r2SCAN+D3(BJ) predicts that a neutral Si vacancy in V4C2Si (Cmcm) (42-atom cell) has an average DOS within approximately ±0.4 eV of the Fermi level of 0.587 states/eV per atom.
r2SCAN+SOC gives Zn at the Al position (ZnAl) in Al3CuSi2Zr3 (P31m) (1/9 substitution) an average DOS within approximately ±0.4 eV of the Fermi level of 0.399 states/eV per atom.
BEEF-vdW predicts that S substituting for O (site 3 of 3) in Ca6O5F (C2/m) (1 in 15) has an average DOS within approximately ±0.4 eV of the Fermi level of 0.210 states/eV per atom.
DFT (LDA) predicts that a neutral Zn self-interstitial (Zn_{i}) in AlCa2Ga4Zn3 (P-4m2) (calculated in a cell of 30 atoms) has an average DOS within approximately ±0.4 eV of the Fermi level of 0.259 states/eV per atom.
HSE06+D3(BJ) predicts that a neutral vacancy on the Bi sublattice (VBi) (site 1 of 2) in BaBi4Cl2O6 (I4/mmm) (calculated in a cell of 26 atoms) has an average DOS within approximately ±0.4 eV of the Fermi level of 0.509 states/eV per atom.
DFT-r2SCAN gives CInSc3 (R-3m) (remark: doubtful: the average over energy may be far from the value at the Fermi level itself, and can even change the other way) an average DOS within approximately ±0.4 eV of the Fermi level of 0.206 states/eV per atom.
DFT-HSE06 predicts that a neutral vacancy on the Ca sublattice (VCa) in Ca2Ga3SiZn4 (P-4m2) (calculated in a cell of 30 atoms) (remark: doubtful) has an average DOS within approximately ±0.4 eV of the Fermi level of 0.291 states/eV per atom.
mBEEF gives a neutral vacancy on the Zr sublattice (VZr) in Ir4Mg3Zr (Im-3m) (calculated in a cell of 32 atoms) (remark: doubtful: the average over energy may be far from the value at the Fermi level itself, and can even change the other way) an average DOS within approximately ±0.4 eV of the Fermi level of 0.620 states/eV per atom.
HSEsol predicts that MoN (molybdenum mononitride) (P63/mmc) has an average DOS within approximately ±0.4 eV of the Fermi level of 0.306 states/eV per atom.
DFT-PBEsol gives Mo8Ru (I4/mmm) an average DOS within approximately ±0.4 eV of the Fermi level of 0.862 states/eV per atom.
DFT-PBEsol gives Al4AuBa2In3 (P-4m2) an average DOS within approximately ±0.4 eV of the Fermi level of 0.368 states/eV per atom.
DFT-HSE06 predicts that PdCu4Ni2 (P-1) has an average DOS within approximately ±0.4 eV of the Fermi level of 0.408 states/eV per atom.